Simulation summary

Within r2SCAN, interstitial O atom in the vicinity of the SiO₂/Si₃N₄ interface (z = 1.5 Å into a-Si₃N₄ (z = 0 at interface 2), nearest bonded atoms 3 Si at q = +2 and 2 Si at q = -2) (remark: one site in one model; a metastable level in HSE06; the defect moves or rebonds away from this site; its depth differs with its charge; the same calculation in HSE06 missed its lab check) is found to have a defect level (0/-1) above EV of a-Si₃N₄ of 1.32 eV and a defect level (-1/-2) above EV of a-Si₃N₄ of 1.23 eV.